{"formula": "gaseous PO2F⁺", "case": "doublet, cation of: fluorodioxophosphorus", "xc": "ωB97X-D3(BJ)", "shortest P-O distance (center to ligand) [Å]": 1.427, "longest P-O distance (center to ligand) [Å]": 1.546, "P-F distance [Å]": 1.489, "smallest F-P-O angle [degrees]": 108, "largest F-P-O angle [degrees]": 128, "O-P-O angle [degrees]": 124}
{"formula": "gaseous P(OSiMe3)3", "xc": "PBE0-D3(BJ)", "shortest P-O distance (centre to ligand) [Å]": 1.605, "longest P-O distance (centre to ligand) [Å]": 1.622, "intrinsic atomic orbital charge on the central P [e]": 1.26, "Bader charge on the central P [e]": 2.32}
{"formula": "gaseous P(OEt)2⁺", "case": "singlet, cation of: diethoxophosphorus", "xc": "ωB97X-D3(BJ)", "shortest P-O distance (center to ligand) [Å]": 1.525, "longest P-O distance (center to ligand) [Å]": 1.545, "O-P-O angle [degrees]": 106}
{"formula": "gaseous PO(OMe)⁺", "case": "doublet, cation of: methoxooxophosphorus", "xc": "ωB97X-D3(BJ)", "shortest P-O distance (center to ligand) [Å]": 1.451, "longest P-O distance (center to ligand) [Å]": 1.520, "O-P-O angle [degrees]": 124}